Q: What does hybrid DFT (HSE06) give for Si on Zr's site in monoclinic ZrO2 (P21/c) (neutral, Si relaxed off the site)?
A: The Si self-force constant along the softest principal axis is 26.7 eV/Å², the Si self-force constant in the principal direction of intermediate stiffness is 38.7 eV/Å² and the on-site spring constant k_max of silicon in the direction of greatest stiffness is 41.2 eV/Å².

Q: What does binary-encounter-Bethe (BEB) theory on G0W0 levels//ωB97X-D3(BJ) give for gaseous ReH4 (name: rhenium tetrahydride) (remark: not checked against measurements)?
A: The total electron impact ionisation cross-section at 50 eV is 8.53 Å², the total electron impact ionisation cross-section at 70 eV is 8.63 Å², the total electron impact ionisation cross-section at 100 eV is 8.15 Å², the total electron impact ionisation cross-section at 200 eV is 6.26 Å², the total electron impact ionisation cross-section at 500 eV is 3.60 Å² and the total electron impact ionisation cross-section at 1000 eV is 2.16 Å².

Task: estimate the RPBE result for a lone Ti adatom on stepped Ru(0001) at the B step (triangular microfacet).
Answer: step attachment energy at the ascending step edge, relative to the terrace (negative if bound to the step) -0.467 eV

Q: What does binary-encounter-Bethe (BEB) theory on G0W0 levels//ωB97X-D3(BJ) give for gaseous PbOF2 (name: difluorooxolead) (remark: this method missed its lab check; too low, as an outer core shell is left out)?
A: The maximum total electron ionization cross section σ_max is 7.49 Å².

Task: estimate the r2SCAN ΔSCF on r2SCAN+rVV10 geometries result for an N atom (bonded to 2 C and Si, and to Cu of the surface) of intact adsorbed SiH2(NEt2)2 on clean (111) surface of copper (0.67 nm⁻² coverage) (remark: its lab check passed, but had no case like this).
Answer: N 1s BE (vs. EF, one-point calibration to experiment) 398.61 eV

Q: What does rev-vdW-DF2 give for the band of the O-H stretch of OH bonded to Si (one mode per cell) at the reacting site after the step O-HfCl3* + H2O2 → O-HfCl2(OOH)* + HCl (earlier: HfCl4 binds at O-H and loses Cl as HCl) on (101) surface of α-cristobalite SiO2 with 4.9 Q³ silanols/nm² (A_cell = 1.6 nm²) (remark: not checked against measurements; the product may have lower forms)?
A: The absolute IR intensity A per cell (E-field perpendicular to the surface) is 2.7 km/mol.

Task: estimate the r2SCAN with half a core hole result for an O atom (of a hydroxyl; neighbours Zn at 1.99 Å (which has 4 O), Zn at 2.03 Å (4 O), Zn at 2.12 Å (6 O); H at 0.986 Å; 0.99 Å from the defect) at interstitial H (charge +1; as a hydroxyl; nearest metals Zn at 2.3 Å, Zn at 2.4 Å, In at 2.5 Å, Zn at 2.5 Å and Zn at 2.6 Å) in amorphous In-Zn mixed oxide with a molar In-to-Zn ratio of 1:2 (remark: such values missed their lab check; a learned potential made the glass).
Answer: chemical shift of the O K absorption edge onset vs. the same atom with the defect absent 2.19 eV and O K-edge absorption centroid shift relative to the same atom without the defect 1.58 eV

Q: What does DFT (r2SCAN) give for nickel on an aluminum site at an antiphase domain boundary lying on (110) in RhAl (Pm-3m, No. 221) (1/2[1-11] shift, after a sideways translation away from the ideal geometry)?
A: The μ(Ni) at the nearest site to the fault plane is 0.95 Bohr magnetons and the μ(Ni) far from the fault is 0.81 Bohr magnetons.

Q: What does DFT (r2SCAN) give for an In atom (bonded to 5 O; to 4 O without the defect; 3.53 Å from the defect) at an O vacancy holding one H (charge +1; as H on metal; the missing O was bonded to 2 In and 1 Zn; nearest metals In at 2.0 Å, Zn at 2.1 Å, In at 2.1 Å, Zn at 2.9 Å and Ga at 3.6 Å) in amorphous indium gallium zinc oxide with an atomic ratio of In:Ga:Zn = 2:1:2 (remark: not checked against measurements; a learned potential made the glass; without the cell's charged background, about 0.2 eV higher per unit of positive charge; with the core hole its sign may differ)?
A: The In 1s binding energy shift in the initial-state approximation, relative to the In mean in the pristine film is -0.28 eV and the initial-state In 1s core-level binding energy shift relative to the same atom in the defect-free structure is 0.05 eV.

Q: What does r2SCAN+rVV10 give for the reaction Si-Si + H2 → Si-H + H-Si of one molecule with one Si-Si bond in silicon-rich amorphous SiN:H containing 13 at.% hydrogen (modeled as Si52N56H16) (single representative site, bond length 2.37 Å, nearest neighbors 1 H, 2 N and 1 Si for the attacked Si and 2 N and 2 Si for the leaving Si, whose other bonds lie at 105°, 115° and 124° to the breaking bond) (remark: this method missed its lab check on reaction energies; the glass is a bond-switching model)?
A: The change in Gibbs free energy on reaction at 1 bar per gaseous species and 25 °C is 0.26 eV, the change in Gibbs free energy on reaction at 1 bar per gaseous species and 400 °C is 0.77 eV and the change in Gibbs free energy on reaction at 1 bar per gaseous species and 900 °C is 1.46 eV.

Task: estimate the ωB97X-D3(BJ) result for the gas-phase protolysis Co(acac)2 + (CH3)2NNH2 → Co(CH3N(CH3)NH)(acac) + Hacac (Hacac: acetylacetone (enol), acac: acetylacetonate) (remark: a ground state's spin is unsure).
Answer: entropy change of the reaction at 298 K and 1 bar 28.0 J/(mol K) and ΔZPE_rxn -4.3 kJ mol⁻¹

Q: What does RPBE on r2SCAN geometries give for Sc-site W in ScAl (Pm-3m, No. 221) (chemical potentials bounded by the elemental phases or spontaneous vacancy formation, competing compounds not considered) (remark: not checked against measurements)?
A: The dissolution energy of W from bulk W (Sc-rich) is 2.17 eV and the dissolution energy of W from bulk W (Al-rich) is 1.31 eV.

Q: What does PBEsol on HSE06 geometries give for the Be-F pair (Be(Ga)–F(i)) in GaN (charge -1, spin 1/2, about Cs symmetry, nucleus: N with 4 Ga at 1.92 to 1.97 Å, 2.75 Å from the atom with the most spin, mean of 2 alike)?
A: The isotropic ¹⁴N hfcc is 2.58 MHz, the axial part b of the ¹⁴N hyperfine interaction (A∥ = a_iso + 2b) is 1.24 MHz, the ¹⁴N NQCC is -0.64 MHz and the spin density integrated over the atom's Voronoi cell is 0.019 electrons.

Q: What does LAK on r2SCAN geometries give for an In atom (bonded to 5 O and 1 H; to 6 O without the defect; 2.08 Å from the defect) at an O vacancy holding two H (charge +2; as one H on metal and a hydroxyl; the missing O was bonded to 2 In and 1 Ga; nearest metals Ga at 1.9 Å, In at 2.2 Å, In at 2.2 Å, In at 3.4 Å and In at 3.7 Å) in amorphous In-Ga mixed oxide with a molar In-to-Ga ratio of 2:1 (remark: such values missed their lab check, which had only other elements; a learned potential made the glass)?
A: The nuclear quadrupole interaction constant C_Q(¹¹⁵In) is -201 MHz.

Q: What does ωB97M-V//ωB97X-D3(BJ) (ωB97X-V for some structures) give for the gas-phase ligand exchange W((CH3)3CN)2(N(CH3)2)2 + AlH3 → WH((CH3)3CN)2(N(CH3)2) + AlH2(N(CH3)2) (remark: not checked against measurements)?
A: The relative enthalpy ΔH of the singlet TS in step 2 of 2 at 298 K (separated reactants as zero) is -100.0 kJ mol⁻¹.

Q: What does RPBE//rev-vdW-DF2 give for the cleavage of one N atom from adsorbed HCN to form CH* and N* on the Sc/Si termination of ScSi(010) (axes chosen so that c < a < b)?
A: The activation energy (Ea) relative to the adsorbed reactant state is 1.16 eV and the transition-state energy referenced to the vapour-phase reactant is -0.13 eV.

Task: estimate the hybrid DFT (HSE06) result for the Ga-Mg pair (Ga(As)–Mg(Ga)) in GaAs (charge-state-specific ground-state geometry).
Answer: relaxation volume (charge state -1, electron reservoir at the VBM) 12.3 Å^3, charge-state -1 relaxation volume, Fermi level pinned to the conduction band edge -6.4 Å^3, ∂E^f/∂ε_biax, (001) plane, tensile ε > 0, q = -1, EF = VBM -64 meV/%, lowest slope of formation energy vs. tensile strain among defect orientations, uniaxial stress along [110], charge -1, Fermi level at the valence band maximum -68 meV/% and strain coefficient of the formation energy (tension positive) for uniaxial loading along [110] with free lateral relaxation, most positive over orientations, charge -1, Fermi level at EV 5 meV/%

Task: estimate the HISS result for near-interface N_O in an a-Al2O3/a-InGaZnO4 stack (0.4 Å from interface 2 in a-Al2O3, coordinated by 2 Al and 2 In) (remark: one site in one model; a metastable level in HSE06; includes a wider rearrangement of the stack; not converged with the cell's size; the same calculation in HSE06 missed its lab check).
Answer: defect level (+3/+2) above EV of a-InGaZnO4 1.94 eV

Q: What does TASK give for a missing Si atom close to the Si2N2O/Si(001) heterointerface (d = 2.3 Å into Si from interface 1, 4 bonded Si neighbours) (remark: one site in one model; shallow levels aren't counted; a nearby site is lower; a lower state of another sort isn't counted; includes a wider rearrangement of the stack)?
A: The charge state of lowest formation energy with EF at the silicon valence band edge is 1 e and the defect charge state with the Fermi level at the Si conduction band edge is 0.00 e.

Task: estimate the HSE06-D3(BJ)//r2SCAN+rVV10 with a CCSD(T) cluster correction result for the reaction O-H* + O-SiH3* → (O)2SiH2* + H2 (later ligand exchange; following O-H* + SiH3(NiPr2) → O-SiH3* + HNiPr2; the grafted Si is bonded to one O of the surface) on Si(100)-2×1 saturated with coadsorbed OH and H (one pair per dimer, all OH on one side of the row) (lateral cell size 1.18 nm²) (remark: not checked against measurements; may be largely strain).
Answer: reaction energy to the separated products -0.61 eV, reaction energy with the products still adsorbed -0.66 eV and desorption energy of the gas-phase product 0.05 eV

Q: What does LDA on rescaled PBEsol geometries give for a large monolayer island on the (100) surface of Pt (Fm-3m) (unreconstructed, Wulff shape at 0 K from the step along [010] and the step along [011]) (remark: the same calculation in r2SCAN+rVV10 missed its lab check; not converged with the slab's thickness or the k-mesh; sensitive to numerical error, as the lowest step costs so little)?
A: The island shape anisotropy (largest width over smallest width) is 1.41, the relative contribution of step edges parallel to [010] to the island perimeter is 0.0 % and the relative contribution of step edges parallel to [011] to the island perimeter is 100 %.

Task: estimate the DFT (r2SCAN) result for Pd migration by the vacancy mechanism in ZrSi2 (Cmcm) (on Zr's site, paired with a vacancy of Zr, axes c < a < b).
Answer: QTAIM charge of Pd in the ground-state configuration -0.78 e, magnetic moment of Pd in the lowest-energy state 0 Bohr magnetons, relaxation volume in the lowest-energy state -8.5 Å^3 and closest Pd-Si contact in the lowest-energy structure 2.36 angstrom

Task: estimate the ωB97M-V/SMD//B3LYP-D4 result for the aqueous cleavage of the Ge-Ge bond of Ge(OGeH3)(GeH3)2-GeH3 (a cluster model of germanium under its native oxide) by water (3 further explicit waters, in pure water, associative path) (remark: this method missed its lab check).
Answer: Eel(product complex) − Eel(separated reactants) -25.9 kJ mol⁻¹

Q: What does DFT (r2SCAN) give for W-site Y in W2C (P-31m, No. 162) (chemical potentials bounded by the elemental phases or spontaneous vacancy formation, competing compounds not considered) (remark: not checked against measurements)?
A: The dissolution energy of Y from bulk Y (W-rich) is 0.10 eV and the dissolution energy of Y from bulk Y (C-rich) is 0.05 eV.

Q: What does TASK on r2SCAN geometries give for bulk AlSb (F-43m) in which Be substitutes for 6.25% of the Al (N_Be = 1.1×10²¹ cm⁻³) (periodic doping, neutral charge state, lattice vectors held at pristine r2SCAN+rVV10 values, SOC off) (remark: not checked against measurements)?
A: The EV − EF (undoped host with the same number of holes in jellium) is 0.283 eV.

Task: estimate the DFT (PBEsol) result for monoclinic (P21/c) HfO2 with Li on 6.25% of the cation sites and compensating vacancies on 4.69% of the O sites (stress-free, one quasi-random Hf30Li2O61 cell) (remark: not checked against measurements).
Answer: energy relative to the polar orthorhombic Pca2_1 phase -53.9 meV per formula unit

Q: What does ωB97M-V//ωB97X-D3(BJ) give for the gas-phase ion-pair formation e⁻ + Ni(OH)(dmamp) → Ni(dmamp)⁺ + OH⁻ + e⁻ (dmamp: 1-dimethylamino-2-methyl-2-propoxo) (remark: not checked against measurements)?
A: The minimum energy thermochemically required for the reaction at 0 K is 8.80 eV.

Q: What does DFT (r2SCAN) give for an N DB (backed by 2 Si) near the Si(001)/nitrided SiO2 interface (1.9 Å into the amorphous SiO2 from interface 2, total charge +1, reaction: N-H → bare N + H on a nearby anion) (remark: one path at one site in one model; a carrier stays in the bands, so the reacting atoms have another charge; only H's modes are counted; not checked against measurements)?
A: The zero-point energy of the transition state minus that of the reactant state, with hydrogen is -0.129 eV, the ZPE(TS) − ZPE(initial state), D isotope is -0.091 eV, the ZPVE correction to the reverse reaction barrier with H is -0.133 eV, the ZPE(transition state) − ZPE(final state) for deuterium is -0.094 eV, the ZPE(final state) − ZPE(initial state), H isotope is 0.004 eV and the ZPE correction to the reaction energy (D) is 0.003 eV.

Task: estimate the rev-vdW-DF2 result for Ir(CH2CHCH2)3* dissociation into Ir(CH2CHCH2)2* and CH2CHCH2* on O-precovered Ir(211) (7.7 O/nm²) (lateral cell area: 1.82 nm²).
Answer: stretched Ir-C bond length in the TS geometry (bond breaking) 2.99 angstrom, ν_imag of the transition state (magnitude, slab frozen) 161 1/cm, q_ads(TS), net Bader charge 0.22 e and ZPE correction to the forward barrier -0.08 eV

Q: What does LAK on r2SCAN+rVV10 geometries give for 2H-MoTe2 (space group P63/mmc) with Ti replacing 4.17% of the Mo atoms (5.4×10²⁰ cm⁻³) (bulk layered crystal, periodic neutral dopants, undoped r2SCAN+rVV10 lattice, site symmetry mm2, no SOC) (remark: not checked against measurements; another form is close in energy, and other methods may prefer it; other states lie between the host-like edges)?
A: The calculated Eg between filled and empty bands (doped supercell, sampled k-points) is 0.235 eV.

Q: What does HSE06 on r2SCAN geometries give for an O atom (bonded to 2 Ga and 2 Zn; to 1 Ga and 2 Zn without the defect; 3.80 Å from the defect) at an O vacancy with one H 2.5 Å away (charge -1; as H on metal; the missing O was bonded to 2 Ga and 2 Zn; the metals nearest to the vacant site are Zn at 1.6 Å, Ga at 2.1 Å, Ga at 2.2 Å, Zn at 2.4 Å and Ga at 3.6 Å) in amorphous Ga-Zn oxide (Ga:Zn = 2:1) (remark: such values missed their lab check; a learned potential made the glass; metals trap two of the electrons)?
A: The ¹⁷O QCC (C_Q) is -3.34 MHz.

Task: estimate the HSE06 on r2SCAN geometries result for an O atom (bonded to 3 In and 1 Zn; 3.20 Å from the defect) at an O vacancy (charge 0; the missing O was bonded to 3 In; nearest metals In at 1.7 Å, In at 2.3 Å, In at 2.5 Å, In at 3.0 Å and In at 3.2 Å) in amorphous In-Zn mixed oxide with a molar In-to-Zn ratio of 2:1 (remark: such values missed their lab check; a learned potential made the glass; the structure isn't a minimum in HSE06).
Answer: ¹⁷O QCC (C_Q) -2.22 MHz